Computed values

formula & space group & functional & remark & magnetic moment per atom [μB per atom] & experiment \\
\hline
Bi$_{3}$LaO$_{6}$ & P1, no. 1 & r²SCAN & - & 0.00 & - \\
N$_{8}$Ti$_{7}$ & Fmm2, no. 42 & r²SCAN & - & 0.00 & - \\
Be$_{2}$Os$_{2}$PSi & C2, no. 5 & r²SCAN & - & 0.00 & - \\
Pb$_{2}$Sn$_{7}$Te$_{10}$ & P4/mmm, no. 123 & r2SCAN+rVV10 & - & 0.00 & - \\
B2 FeRh & Pm-3m & r²SCAN & - & 2.21 & saturation moment per atom = 1.85 μB (CsCl-type, polycrystal, 52.0 at.% Rh; high-temperature ferromagnetic phase, extrapolated to 0 K, magnetization) \\
O$_{3}$W & P6cc, no. 184 & r²SCAN & - & 0.00 & - \\
O$_{6}$Rb$_{4}$ & P1, no. 1 & r2SCAN+rVV10 & the magnetic order is undecided & 0.10 & - \\
Cu2Mo3O12 & R-3c & r2SCAN+U & - & 0.24 & - \\
TlBi4In7S18 & Pm & HSE06+D3 & - & 0.00 & - \\
Au$_{7}$F$_{48}$PbSb$_{7}$Tc & P$\bar{1}$, no. 2 & r2SCAN+rVV10 & the magnetic order is undecided & 0.05 & - \\
GeZnZr & Pnma, no. 62 & r²SCAN & - & 0.00 & - \\
Cu$_{15}$O$_{8}$ & C2/m, no. 12 & r2SCAN+U+rVV10 & the magnetic order is undecided & 0.04 & - \\
SnSr$_{3}$Te$_{4}$ & Cmmm, no. 65 & HSE06 & - & 0.00 & - \\
Br$_{2}$Cs$_{2}$I$_{2}$Mg & I4/mmm, no. 139 & r²SCAN & - & 0.00 & - \\
O$_{5}$SbV & Pnma, no. 62 & r2SCAN+U+rVV10 & - & 0.00 & - \\
Cd$_{2}$Ir$_{2}$O$_{7}$ & Fd$\bar{3}$m, no. 227 & r²SCAN & the magnetic order is undecided & 0.08 & - \\